Simulation summary

YCl3 in P-31c by r²SCAN + spin-orbit coupling -> SOC-induced valence-band spin splitting 0.00 meV, VB spin-splitting coefficient α 0.00 eV Å, CB spin splitting 0.00 meV, conduction-band spin-splitting constant α 0.00 eV Å
Ba2YS3 (barium yttrium sulfide) in #164 by r²SCAN+rVV10 -> second-order elastic constant C11 101 GPa, second-order elastic constant C12 30.6 GPa, second-order elastic constant C13 47.1 GPa, second-order elastic constant C33 107 GPa, second-order elastic constant C44 51.6 GPa, second-order elastic constant C14 19.3 GPa
Hf2Cr3Co in C2/m by r2SCAN -> logarithmic volume derivative of the magnetic moment 2.94, bulk modulus −V(∂P/∂V) 113 GPa
Ca2Rh3In in R-3m by r2SCAN -> imaginary dielectric function ε_2 (interband only) at 0.5 eV 76, imaginary dielectric function ε_2 (interband only) at 0.75 eV 54, imaginary dielectric function ε_2 (interband only) at 1 eV 44, imaginary dielectric function ε_2 (interband only) at 1.25 eV 29, imaginary dielectric function ε_2 (interband only) at 1.5 eV 25, imaginary dielectric function ε_2 (interband only) at 2 eV 20
CaMg2WN4 in Pmn21 by r2SCAN -> magnitude of C_Q(Mg) 2.99 MHz, highest NQR transition frequency for Mg 0.891 MHz, electric field gradient V_zz at W 12.3 ×10²¹ V/m², quadrupole asymmetry parameter for tungsten 0.92
Mg8In3Bi2 intermetallic in #65 by r2SCAN -> Mg–In nearest-neighbor distance 2.94 Å, Mg–Bi nearest-neighbor distance 3.01 Å
BaAgZnF7 (barium silver zinc fluoride) in #14 by r²SCAN shifted to the HSE06 gap -> calculated absorption onset relative to the band gap 0.04 eV, direct-transition absorption onset at α = 10 × 10⁴ cm⁻¹ 2.94 eV, α_dir(589 nm) 0.00 per μm, limiting efficiency of a 0.5-micrometre-thick solar cell based on the direct absorption spectrum 8.1 %
Rb3U3NpS8 in R-3m by r²SCAN+rVV10 -> magnetic polarization J 0.31 T, electron spin polarisation at ε_F 100 %
Mg14CoFeO16 in Pmmm by r²SCAN+U -> atomic volume 9.4 Å³ per atom
marrite (AgPbAsS3) by r2SCAN -> magnitude of C_Q(As) 139 MHz, highest NQR transition frequency for As 69.6 MHz
GdO(IO3) in #29 by r²SCAN+rVV10 -> magnetic moment per atom 0.00 μB/atom
HoIrIn in P-62m by r2SCAN (remark: metallic, and in good metals electrons carry most of the heat) -> B/G 3.27, longitudinal elastic wave velocity (v_l) 3.72 km s⁻¹, shear wave velocity 1.73 km s⁻¹, average acoustic velocity 1.95 km s⁻¹, T_D 211 K, minimum phonon thermal conductivity 0.53 W/(m K)
Ba3GeTe4 in Pmn21 by r²SCAN+rVV10 -> atomic volume 41.0 Å³ per atom
Sc4MgC2Sb in #187 by r2SCAN -> mean Sc Bader volume 11.9 Å³, mean Mg Bader volume 33.8 Å³, mean C Bader volume 18.6 Å³, mean Sb Bader volume 31.5 Å³
Na2HgCdF6 (sodium mercury cadmium fluoride) in #14 by r2SCAN -> 5d-projected electron count per Hg site in the occupied bands 9.9, occupied Hg 5d band centre relative to the VBM -3.94 eV, 4d-projected electron count per Cd site in the occupied bands 9.9, occupied Cd 4d band centre relative to the VBM -5.43 eV, 2p-projected electron count per F site in the occupied bands 5.8, occupied F 2p band centre relative to the VBM -2.33 eV
KAgGeF6 in #149 by r2SCAN -> calculated electronic band gap 3.41 eV
LaMgGeSi in #141 by r2SCAN -> ρ × λ (worst axis) 59.0 ×10⁻¹⁶ Ω m²
CaAg10Ga2 intermetallic in #69 by r2SCAN -> lightness (L*) 91, redness (a*) 0.00, colour coordinate b* 5, CIELAB chroma C* 5
NaSn2As2 in R-3m by r²SCAN+rVV10 -> calculated density 5.35 g/cc
Hf6BAs2 in P-62m by r2SCAN -> N(E_F) 0.23 per eV per atom
CdScPuO6 (cadmium scandium plutonium oxide) in #163 by r2SCAN -> magnitude of the Pu spin magnetic moment with spin-orbit coupling 1.06 μB, total spin moment M_spin with spin–orbit coupling (SOC) 0.95 μB per formula unit
LuRh4B4 (lutetium rhodium boride) in #142 by r2SCAN -> N(E_F) 0.52 per eV per atom
SrPtSn2 in P21/m by r2SCAN -> mean Sr Bader volume 20.3 Å³, mean Pt Bader volume 28.4 Å³, mean Sn Bader volume 28.2 Å³
LaMg3Ag2 intermetallic in #191 by r2SCAN -> small-sphere absorption in water over the 400–700 nm range 30 μm²/μm³, small-sphere absorption in water over the 700–1350 nm range 3.8 μm²/μm³